formula; case; functional; remark; result
InGaZnO₄ (amorphous, low density, 5.53 g/cm³); "Zn atom (neighbours O at 1.90, 1.98 and 2.05 Å; H at 1.63 Å; nearest metal In at 3.26 Å; 1.63 Å from the defect) at an O vacancy holding two H (charge 0; as two H on metals; the missing O was bonded to 1 In, 1 Ga and 1 Zn; nearest metals Zn at 2.6 Å, In at 2.6 Å, Ga at 2.7 Å, Zn at 2.9 Å and Zn at 3.2 Å)"; HSE06 on r2SCAN geometries; "such values missed their lab check; a learned potential made the glass"; "⁶⁷Zn quadrupole coupling C_Q (eQV_zz/h) -15.6 MHz; ηQ 0.84"
the Σ3 (11-1)/(-1-15)[1-10] asymmetric tilt grain boundary in rock-salt HfN; -; r2SCAN + Landauer transport; "this method missed its lab check on pure metals' clean boundaries; may not be converged"; "AR 1.82 fΩ m²; R̄ (incident from (111̄) grain) 68.8 %; R̄ (incident from (1̄1̄5) grain) 66.3 %; area-normalised Landauer conductance, G/A 0.3708 ×10¹⁵ S/m²"
α-quartz SiO₂(0001) with 9.7 geminal silanols per nm², following F-for-OH substitution at 9.7 per nm²; reaction OH(surface) + 1/2 F2(g) → F(surface) + 1/2 O2(g) + 1/2 H2(g), A = 1.44 nm² per surface cell; rev-vdW-DF2//r2SCAN+rVV10; not checked against measurements; coverage-averaged reaction energy, 0 → this coverage -0.46 eV
amorphous In-Zn oxide (In:Zn = 1:2); "H atom (neighbours Zn at 1.69 Å (which has 4 O), In at 2.06 Å (5 O); nearest O at 2.23 and 2.48 Å) with the most spin in its sphere at interstitial H (charge 0; as H on metal; nearest metals Zn at 1.7 Å, In at 2.1 Å, In at 2.5 Å, Zn at 2.9 Å and Zn at 3.0 Å)"; HSE06 on r2SCAN geometries; "a learned potential made the glass; the structure isn't a minimum in HSE06; this form is never the stable one in HSE06"; "A_iso(¹H) 755 MHz; ¹H A-tensor principal value (smallest by absolute value) 753 MHz; principal ¹H hyperfine coupling constant of intermediate magnitude 755 MHz; principal hyperfine parameter Aii of ¹H (largest in magnitude) 757 MHz"